First-principles data

At the PBEsol level, the band of the Si-O stretch of OH bonded to Ga and Si (one mode per cell) at the reacting site after the step O-SiMe3* + GaMe3 → O-GaMe2* + SiMe4 (earlier: SiMe3(NMe2) binds at O-H and loses NMe2 as HNMe2) on (101) surface of α-cristobalite SiO2 with 4.9 Q³ silanols/nm² (cell area 1.6 nm²) (remark: not checked against measurements; the product may have lower forms; rough, from few k-points) shows a sum of the two in-plane components of the infrared intensity per cell of 200 km/mol. At the rev-vdW-DF2 level, the band of the Si-Si stretch of Si bonded to three C and Si (mixed with the motion of the slab's own bonds; one mode per cell) at the reacting site after the step SiMe3Cl → SiMe3* + Cl* on clean Si(100)-p(2×2) with buckled dimers (cell area 1.2 nm²) (remark: not checked against measurements; the product may have lower forms) shows an out-of-plane IR intensity per cell of 0.4 km/mol. According to PBEsol, the band of the symmetric N-C stretch of CH3 bonded to N (one mode per cell) at the reacting site after the step SiMe3(NMe2) → SiMe3* + NMe2* on clean Cu(111) (cell area 0.9 nm²) (remark: not checked against measurements; the product may have lower forms) has an out-of-plane IR intensity per cell of 7.9 km/mol. At the PBEsol level, the band of the O-H stretch of weakly hydrogen-bonded OH bonded to Hf and two La (one mode per cell) at the reacting site after the step O-H* + O-HfCl3* → (O)2HfCl2* + HCl (earlier: HfCl4 binds at O-H and loses Cl as HCl) on hydroxyl-terminated hexagonal La2O3(0001) with a surface OH density of 10.0 nm⁻² (cell area 1.2 nm²) (remark: not checked against measurements; one of several forms of this termination; the product may have lower forms) shows an out-of-plane IR intensity per cell of 1.1 km/mol. According to r2SCAN+rVV10, the band of the Mo-Cl stretch of Cl bonded to Mo (mixed with the motion of the slab's own bonds; one mode per cell) at the reacting site after the step O-H* + MoO2Cl2 → O-MoO2Cl* + HCl on TiN(111), with a full layer of O in the places of the next N, and H on one O in three (0.9 nm² cell) (remark: not checked against measurements; an idealized termination; the product may have lower forms) has an out-of-plane IR intensity per cell of 22 km/mol. According to rev-vdW-DF2, the band of the rock of CH3 bonded to Si (mixed with the antisymmetric Si-C stretch of CH3 bonded to Si; the 3rd highest in wavenumber of 3 such; 2 modes per cell) at the reacting site after the step SiMe3(NMe2) → SiMe3* + NMe2* on InAs(110), clean surface (cell area 1.6 nm²) (remark: not checked against measurements; the product may have lower forms) has an out-of-plane IR intensity per cell of 0.4 km/mol. According to r2SCAN+rVV10, the band of the O-H stretch of OH bonded to Ga (one mode per cell) at the reacting site before the step O-Si(SiCl3)Cl2* + H2O → O-Si(SiCl3)Cl(OH)* + HCl (earlier: Si2Cl6 binds at O-H and loses Cl as HCl; SiCl3 = trichlorosilyl) on amorphous InGaZnO4 with 6.9 OH per nm² (1.2 nm² cell) (remark: not checked against measurements; one small patch, and a learned potential made the glass) has an out-of-plane IR intensity per cell of 3.8 km/mol. According to rev-vdW-DF2, the band of the bend of CH bonded to two C (mixed with the C-C stretch of CH bonded to two C; the highest in wavenumber of 9 such; one mode per cell) at the reacting site after the step O-H* + SiPh(OMe)3 → O-SiPh(OMe)2* + MeOH on OH-terminated α-Al2O3(0001) with 15.3 bridging OH nm⁻² (cell area 1.4 nm²) (remark: not checked against measurements; the product may have lower forms) has an out-of-plane IR intensity per cell of 0.3 km/mol. According to rev-vdW-DF2, the band of the twist of NH2 bonded to Hf and Si (mixed with the rock of NH2 bonded to Hf and Si; the lower in wavenumber of 2 such; one mode per cell) at the reacting site after the step N-H* + N-HfCl3* → (N)2HfCl2* + HCl (earlier: HfCl4 binds at N-H and loses Cl as HCl) on β-Si3N4(0001) with 6.0 NH2 and 6.0 NH per nm² (1.5 nm² cell) (remark: not checked against measurements; the product may have lower forms) has an out-of-plane IR intensity per cell of 2.4 km/mol. At the r2SCAN+rVV10 level, the band of the bend of OH bonded to two Hf (mixed with the symmetric Hf-O stretch of OH bonded to two Hf; the 5th highest in wavenumber of 5 such; 2 modes per cell) at the reacting site before the step O-H* + MoO2Cl2 → O-MoO2Cl* + HCl on amorphous HfO2 surface with 6.7 OH groups per nm² (cell area 1.2 nm²) (remark: not checked against measurements; one small patch, and a learned potential made the glass; less sure, as it couples to atoms that were held) shows an out-of-plane IR intensity per cell of 25 km/mol. According to r2SCAN+rVV10, the band of the rock of CH3 bonded to Ir (2 modes per cell) at the reacting site after the step Pt(MeCp)Me3 → Pt(MeCp)Me2* + Me* on clean Ir(111) (cell area 1.0 nm²) (remark: not checked against measurements; other bonds also changed, which the equation doesn't show; the product may have lower forms) has an out-of-plane IR intensity per cell of 0.3 km/mol. According to PBEsol, the band of the skeletal bend at N bonded to two Al and two C (mixed with the symmetric Al-N stretch of N bonded to two Al and two C; one mode per cell) at the reacting site before the step SiMe3* → SiMe2* + Me* (earlier: SiMe3(NMe2) dissociates at its bond to NMe2) on bare Al(111) (1.1 nm² cell) (remark: not checked against measurements) has an out-of-plane IR intensity per cell of 3.5 km/mol.